Compound	Space group	Theory	Result
GaMnFe₂	P4/mmm	GGA-PBEsol	plasma frequency of the majority-spin carriers 3.5 eV; majority-spin density of states at the Fermi level 0.44 per eV per atom; e–ph coupling parameter λ_maj of majority-spin electrons 0.31; electron–phonon transport coupling constant λ_tr for majority-spin carriers 0.31; ħω_p (minority spin) 2.3 eV; minority-spin electronic density of states N_↓(E_F) 0.30 per eV per atom
W₇Ta	Im3̄m	r²SCAN	plasma frequency ω_p 7.0 eV; Fermi-surface rms of the electron group velocity 0.94 ×10⁶ m/s; electronic density of states N(E_F) for both spin directions 0.34 per eV per atom; λ 0.20; transport electron-phonon coupling constant 0.20; phonon energy at 50% of the integrated transport EPC strength λ_tr 21 meV
Co2Pd2AsP	P4mm	r²SCAN	plasma frequency ω_p 2.5 eV; Fermi-surface rms of the electron group velocity 0.40 ×10⁶ m/s; electron–phonon coupling-weighted log-average phonon energy ħω_log 14 meV; coupling-weighted RMS phonon energy 20 meV; λ⟨ω²⟩ 62 meV²; λ-weighted median phonon energy 14 meV
Zr6Ni16Si7	Fm-3m	r²SCAN	plasma frequency ω_p 1.9 eV; Fermi-surface rms of the electron group velocity 0.18 ×10⁶ m/s; electron–phonon coupling-weighted log-average phonon energy ħω_log 24 meV; coupling-weighted RMS phonon energy 27 meV; λ⟨ω²⟩ 170 meV²; λ-weighted median phonon energy 24 meV
L10 ZnPd	P4/mmm	r²SCAN	plasma frequency ω_p 7.4 eV; Fermi-surface rms of the electron group velocity 1.20 ×10⁶ m/s; electron–phonon coupling-weighted log-average phonon energy ħω_log 13 meV; coupling-weighted RMS phonon energy 16 meV; λ⟨ω²⟩ 44 meV²; λ-weighted median phonon energy 14 meV
AgNi₃CaB	P6/mmm	r²SCAN	plasma frequency ω_p 3.8 eV; Fermi-surface rms of the electron group velocity 0.51 ×10⁶ m/s; electron–phonon coupling-weighted log-average phonon energy ħω_log 23 meV; coupling-weighted RMS phonon energy 34 meV; λ⟨ω²⟩ 200 meV²; λ-weighted median phonon energy 21 meV
Hg₃Sr	P6₃/mmc	r²SCAN	a-axis plasma energy 5.0 eV; ω_p (E ∥ c) 5.8 eV
platinum monoboride	P3̄m1	r²SCAN	plasma frequency ω_p 3.3 eV; Fermi-surface rms of the electron group velocity 0.74 ×10⁶ m/s; electron–phonon coupling-weighted log-average phonon energy ħω_log 12 meV; coupling-weighted RMS phonon energy 35 meV; λ⟨ω²⟩ 140 meV²; λ-weighted median phonon energy 9.8 meV
Ga₂NiY	Cmcm	r²SCAN	plasma frequency ω_p 4.0 eV; Fermi-surface rms of the electron group velocity 0.55 ×10⁶ m/s; electronic density of states N(E_F) for both spin directions 0.34 per eV per atom; λ 0.29; transport electron-phonon coupling constant 0.31; phonon energy at 50% of the integrated transport EPC strength λ_tr 15 meV
B20 GaPt	-	r²SCAN	plasma frequency ω_p 3.3 eV; Fermi-surface rms of the electron group velocity 0.55 ×10⁶ m/s; electron–phonon coupling-weighted log-average phonon energy ħω_log 12 meV; coupling-weighted RMS phonon energy 15 meV; λ⟨ω²⟩ 54 meV²; λ-weighted median phonon energy 11 meV
titanium tin carbide MAX phase	-	r²SCAN	a-axis plasma energy 5.2 eV; ω_p (E ∥ c) 3.3 eV
Ba3Al5	P63/mmc	r²SCAN	plasma frequency ω_p 2.5 eV; Fermi-surface rms of the electron group velocity 0.36 ×10⁶ m/s; electronic density of states N(E_F) for both spin directions 0.52 per eV per atom; λ 0.96; transport electron-phonon coupling constant 0.91; phonon energy at 50% of the integrated transport EPC strength λ_tr 9.6 meV
Pd2Ga3	P-3m1	r²SCAN	plasma frequency ω_p 5.5 eV; Fermi-surface rms of the electron group velocity 0.81 ×10⁶ m/s; electronic density of states N(E_F) for both spin directions 0.29 per eV per atom; λ 0.44; transport electron-phonon coupling constant 0.45; phonon energy at 50% of the integrated transport EPC strength λ_tr 12 meV
Ti₄N₃	Cmmm	r²SCAN	plasma frequency ω_p 4.1 eV; Fermi-surface rms of the electron group velocity 0.36 ×10⁶ m/s; electronic density of states N(E_F) for both spin directions 0.52 per eV per atom; λ 0.45; transport electron-phonon coupling constant 0.53; phonon energy at 50% of the integrated transport EPC strength λ_tr 33 meV
PdSrGe₃	I4mm	r²SCAN	plasma frequency ω_p 5.2 eV; Fermi-surface rms of the electron group velocity 0.82 ×10⁶ m/s; electron–phonon coupling-weighted log-average phonon energy ħω_log 13 meV; coupling-weighted RMS phonon energy 16 meV; λ⟨ω²⟩ 120 meV²; λ-weighted median phonon energy 13 meV
AlPd₆Se₂	I4mm	r²SCAN	a-axis plasma energy 3.2 eV; ω_p (E ∥ c) 2.1 eV
ditantalum silicide	I4/mcm	PBEsol with spin–orbit coupling	a-axis plasma energy 2.5 eV; ω_p (E ∥ c) 3.2 eV
Pt2Mo-type VNi2	Immm	r²SCAN	a-axis plasma energy 7.0 eV; ħω_p,b 5.4 eV; ω_p (E ∥ c) 3.2 eV
YPd2Si2	I4/mmm	r²SCAN	a-axis plasma energy 4.7 eV; ω_p (E ∥ c) 6.9 eV
Ga₅Pd₂Sr	Immm	r²SCAN	a-axis plasma energy 5.7 eV; ħω_p,b 4.5 eV; ω_p (E ∥ c) 5.3 eV
Nb₅N₆	P6₃/mcm	r²SCAN	plasma frequency ω_p 2.8 eV; Fermi-surface rms of the electron group velocity 0.28 ×10⁶ m/s; electron–phonon coupling-weighted log-average phonon energy ħω_log 26 meV; coupling-weighted RMS phonon energy 37 meV; λ⟨ω²⟩ 1600 meV²; λ-weighted median phonon energy 22 meV
Ti3Se	Cmcm	r²SCAN	a-axis plasma energy 2.2 eV; ħω_p,b 2.3 eV; ω_p (E ∥ c) 2.3 eV
γ-Zn₁₁Rh₂	-	r²SCAN	plasma frequency ω_p 4.6 eV; Fermi-surface rms of the electron group velocity 0.65 ×10⁶ m/s; electronic density of states N(E_F) for both spin directions 0.27 per eV per atom; λ 0.41; transport electron-phonon coupling constant 0.42; phonon energy at 50% of the integrated transport EPC strength λ_tr 13 meV
RhMg₂Ca	Pnma	r²SCAN	plasma frequency ω_p 3.8 eV; Fermi-surface rms of the electron group velocity 0.50 ×10⁶ m/s; electronic density of states N(E_F) for both spin directions 0.49 per eV per atom; λ 0.25; transport electron-phonon coupling constant 0.25; phonon energy at 50% of the integrated transport EPC strength λ_tr 13 meV
Sc₃Sb₂Te	Immm	r²SCAN	plasma frequency ω_p 3.7 eV; Fermi-surface rms of the electron group velocity 0.59 ×10⁶ m/s; electronic density of states N(E_F) for both spin directions 0.37 per eV per atom; λ 0.20; transport electron-phonon coupling constant 0.25; phonon energy at 50% of the integrated transport EPC strength λ_tr 21 meV
AlCuYb	P6̄2m	r²SCAN	plasma frequency ω_p 3.6 eV; Fermi-surface rms of the electron group velocity 0.30 ×10⁶ m/s; electronic density of states N(E_F) for both spin directions 0.98 per eV per atom; λ 0.24; transport electron-phonon coupling constant 0.25; phonon energy at 50% of the integrated transport EPC strength λ_tr 16 meV
Hf2ZrN	Cmmm	PBEsol with spin–orbit coupling	plasma frequency ω_p 3.6 eV; Fermi-surface rms of the electron group velocity 0.47 ×10⁶ m/s; electron–phonon coupling-weighted log-average phonon energy ħω_log 20 meV; coupling-weighted RMS phonon energy 30 meV; λ⟨ω²⟩ 220 meV²; λ-weighted median phonon energy 19 meV
Al₂NiSc	Cmcm	r²SCAN	plasma frequency ω_p 4.1 eV; Fermi-surface rms of the electron group velocity 0.50 ×10⁶ m/s; electron–phonon coupling-weighted log-average phonon energy ħω_log 23 meV; coupling-weighted RMS phonon energy 27 meV; λ⟨ω²⟩ 180 meV²; λ-weighted median phonon energy 24 meV
TiHfB₄	P6/mmm	PBEsol with spin–orbit coupling	a-axis plasma energy 4.2 eV; ω_p (E ∥ c) 3.6 eV
ScCuSi	Pnma	r²SCAN	a-axis plasma energy 1.5 eV; ħω_p,b 2.3 eV; ω_p (E ∥ c) 2.3 eV
AlPtZr	P6̄2m	r²SCAN	a-axis plasma energy 2.5 eV; ω_p (E ∥ c) 4.5 eV
SnRhTb	P6̄2m	r²SCAN	plasma frequency ω_p 3.3 eV; Fermi-surface rms of the electron group velocity 0.40 ×10⁶ m/s; electron–phonon coupling-weighted log-average phonon energy ħω_log 6.4 meV; coupling-weighted RMS phonon energy 11 meV; λ⟨ω²⟩ 77 meV²; λ-weighted median phonon energy 7.9 meV